Calculated properties

orthorhombic Ba<sub>2</sub>SrO<sub>3</sub> in Fddd, S-on-O substitution (site 1 of 2), 1 in 12 by HSE06 (remark: doubtful: it includes the strain energy of another functional's geometry) -> substitutional energy 1.33 eV
LiInSe2 in I41/amd, Te substituting for Se, 1 in 16 by HSE06 (remark: doubtful: it includes the strain energy of another functional's geometry) -> substitutional energy 0.75 eV
triclinic Bi<sub>3</sub>Sb<sub>3</sub>S<sub>4</sub>Te<sub>5</sub> in P1, Mg-on-Bi substitution (next to 3 S and 3 Te), 1 in 6 by r2SCAN+D3(BJ) -> substitutional energy -1.50 eV
Hf5Ge3 in P63/mcm, La substituting for Hf (8-fold site), 1 in 20 by optPBE-vdW (remark: doubtful) -> substitutional energy 1.94 eV
SrCuGa2Al in I-4m2, Cd substituting for Ga, 1 in 10 by optB88-vdW (remark: doubtful: it includes the strain energy of another functional's geometry) -> substitutional energy 0.62 eV
trigonal Zr<sub>6</sub>RuTe<sub>2</sub> in P31m, Cl-on-Te substitution, 1 in 6 by r2SCAN+D3(BJ)-ATM -> substitutional energy 1.37 eV
monoclinic InGa<sub>4</sub>N<sub>5</sub> in Cm, Si-on-Ga substitution (site 3 of 4), 1 in 12 by LDA (remark: doubtful: it includes the strain energy of another functional's geometry) -> substitutional energy -0.59 eV
hexagonal yttrium disilicide in P6/mmm, Sb-on-Y substitution, 1 in 8 by r²SCAN (remark: doubtful) -> substitutional energy 4.69 eV
hexagonal ZrIrSn in P-62c, Al-on-Sn substitution, 1 in 12 by PET-MAD-S 1.6 (machine-learned potential) -> substitutional energy -0.49 eV
trigonal YPt<sub>2</sub>B in P3<sub>2</sub>12, Co-on-Pt substitution, 1 in 18 by TM (remark: doubtful: it includes the strain energy of another functional's geometry) -> substitutional energy 1.40 eV
trigonal ScGaN<sub>2</sub> in P3m1, Sn-on-Ga substitution, 1 in 9 by PBEsol -> substitutional energy 1.94 eV
tetragonal MgCd<sub>2</sub>HgSe<sub>4</sub> in I-42m, Bi-on-Mg substitution, 1 in 4 by HSE06 (remark: doubtful: it includes the strain energy of another functional's geometry) -> substitutional energy 3.82 eV